Calculated properties

Calculations on C on Si's site next to a vacancy of O in alpha-quartz SiO2 [P3221] (charge +1, spin 1/2, about C1 symmetry, nucleus: O with 1 C at 1.27 Å and 1 Si at 1.70 Å, 3.95 Å from the atom with the most spin) with r2SCAN on HSE06 geometries (remark: this charge is never the stable one; in a test radical the isotropic part was over 25% off the all-electron value) yield a ¹⁷O A_iso of -4.97 MHz and an anisotropic ¹⁷O hyperfine coupling constant b (A∥ = a + 2b) of -1.00 MHz.
With PBEsol on HSE06 geometries, we obtain for a Co interstitial defect (Co_i) in monoclinic hafnia (charge +2, spin 1/2, about Ci symmetry, nucleus: O with 1 Co at 1.89 Å and 3 Hf at 2.15 to 2.22 Å, 1.89 Å from the atom with the most spin, mean of 2 alike) a ¹⁷O A_iso of -1.15 MHz, an anisotropic ¹⁷O hyperfine coupling constant b (A∥ = a + 2b) of 1.26 MHz, a ¹⁷O NQCC of -4.19 MHz and a N↑ − N↓ in the atom's Voronoi cell of -0.013 electrons.